We ran ωB97M-V//r2SCAN+rVV10 on H2O adsorbed on a full inhibitor layer of butanoic acid (bound by nPrCOOH + OH* → C4H7O2* + H2O; 5.0 per nm²) on a-HfO2 (6.7 OH/nm²) (1.19 nm² cell) (remark: r2SCAN+rVV10 missed its lab check on layers' densities and losses; one patch of a glass that a learned potential made) and found that its molecular adsorption energy (negative if bound) is -0.86 eV. When the reaction O-[C3H9Si]* + AlHMe2 → O-AlHMe* + [C3H9Si]Me (AlHMe2 = hydridodimethylaluminium) at a full inhibitor layer of (dimethylamino)trimethylsilane (bound by SiMe3(NMe2) + H* → SiC3H9* + C2H7N; 2.8 per nm²) on a-SiO2 (4.1 OH/nm²) (1.45 nm² cell, gas at 10 Pa) is calculated with transition-state theory on r2SCAN+rVV10 (remark: not checked against measurements; one patch of a glass that a learned potential made; the slab has a lower form; with estimated vibrations), the log10 of the prefactor of the reaction from the adsorbed state in s⁻¹ (250 °C) is 13.2 and the log10 of the rate constant of the reaction from the adsorbed state in s⁻¹ (250 °C) is 0.0. We ran transition-state theory on optB88-vdW//r2SCAN+rVV10 on the reaction MoF6 → MoF4* + F* + F* at a full inhibitor layer of bis(dimethylamino)dimethylsilane (bound by SiMe2(NMe2)2 → SiC6H17N2* + ½ H2; 2.0 per nm²) on pristine Mo(110) (1.54 nm² cell, gas at 10 Pa) (remark: not checked against measurements; an upper limit; the adsorbed precursor is ionized, so this holds only at about one per cell; the inhibitors move aside, over an unknown barrier; with estimated vibrations) and found that its log10 of the net rate per site in s⁻¹, ignoring competing reactions (250 °C) is 4.2, its log10 of the net rate per site in s⁻¹, ignoring competing reactions (400 °C) is 4.1 and its log10 of the net rate per site in s⁻¹, ignoring competing reactions (550 °C) is 4.1. When the reaction Y(MeCp)3 → C18H20Y* + H* (by C-H scission, on the surface's metal atoms; Y(MeCp)3 = tris(methylcyclopentadienyl)yttrium) at a full inhibitor layer of butanethiol (bound by BuSH → C4H9S* + ½ H2; 5.6 per nm²) on bare TiN(100) surface (1.78 nm² cell, gas at 10 Pa) is calculated with transition-state theory on optB88-vdW//r2SCAN+rVV10 (remark: not checked against measurements; from a constrained structure, not a true saddle; its electronic state is in doubt; the inhibitors move aside, over an unknown barrier; the reference layer relaxed to a lower form; with estimated vibrations), the log10 of the rate constant of the reaction from the adsorbed state in s⁻¹ (250 °C) is -37.6. When WF6 adsorbed on a full inhibitor layer of bis(dimethylamino)dimethylsilane (bound by SiMe2(NMe2)2 → SiC4H12N* + C2H6N*; 1.3 per nm²) on pristine W(110) (1.48 nm² cell) is calculated with optB88-vdW//r2SCAN+rVV10 (remark: not checked against measurements; the inhibitors move aside, over an unknown barrier), the molecular adsorption energy (negative if bound) is -0.61 eV. We ran transition-state theory on r2SCAN+rVV10 on (cyclopentadienyl)tris(dimethylamido)hafnium adsorbed on a full inhibitor layer of isopropanol (bound by iPrOH → C3H7O* + ½ H2; 3.4 per nm²) on pristine Cu(111) (1.48 nm² cell, gas at 10 Pa) (remark: not checked against measurements; with estimated vibrations) and found that its log10 of the equilibrium fractional coverage by the intact molecule, ignoring reactions (250 °C) is -9.7. We ran transition-state theory on r2SCAN+rVV10 on the reaction N-H* + MoCl5 → N-MoCl4* + HCl at a full inhibitor layer of phenol (bound by phenol → C6H5O* + H*; 1.7 per nm²), less one molecule per cell, on amorphous Si3N4, surface groups: 4.3 NH2/nm² + 4.3 NH/nm² (1.16 nm² cell, gas at 10 Pa) (remark: not checked against measurements; its edge-sharing tetrahedra may be unusually reactive; one patch of a glass that a learned potential made; the slab has a lower form; with estimated vibrations) and found that its log10 of the reverse rate constant in s⁻¹ (400 °C) is 9.3 and its log10 of the reaction probability per collision (400 °C) is -0.3. We ran transition-state theory on rev-vdW-DF2//r2SCAN+rVV10 on the reaction [C6H5FN]* + Ru(tmm)(CO)3 → [C6H5FN]Ru(tmm)(CO)2* + CO (Ru(tmm)(CO)3 = tricarbonyl(trimethylenemethane)ruthenium) at a full inhibitor layer of FC6H4NH2 (bound by FC6H4NH2 → C6H5NF* + ½ H2; 2.5 per nm²) on pristine Ru(0001) (1.57 nm² cell, gas at 10 Pa) (remark: not checked against measurements; an unconfirmed saddle; with estimated vibrations) and found that its log10 of the net rate per site in s⁻¹, ignoring competing reactions (150 °C) is -13.1, its log10 of the net rate per site in s⁻¹, ignoring competing reactions (250 °C) is -10.8 and its log10 of the net rate per site in s⁻¹, ignoring competing reactions (350 °C) is -9.3. When the reaction Ru(EtCp)* + H2 → RuH(EtCp)* + H* (with that H on an atom that held the fragment) on amorphous Al2O3 at 7.2 OH·nm⁻² bearing the O-Ru(EtCp)* species left when Ru(EtCp)(dmpd) reacts with O-H* and loses its dmpd ligand as Hdmpd (1.11 nm² cell, gas at 10 Pa) is calculated with transition-state theory on r2SCAN+rVV10 (remark: not checked against measurements; a bond of the adsorbed molecule is much longer than in the gas; one patch of a glass that a learned potential made; the product can fall back, so it assumes a further step that takes 1 s; the slab has a lower form), the log10 of the net rate per site in s⁻¹, ignoring competing reactions (150 °C) is -13.6, the log10 of the net rate per site in s⁻¹, ignoring competing reactions (250 °C) is -13.0, the log10 of the net rate per site in s⁻¹, ignoring competing reactions (350 °C) is -12.6 and the log10 of the net rate per site in s⁻¹, ignoring competing reactions (450 °C) is -12.4.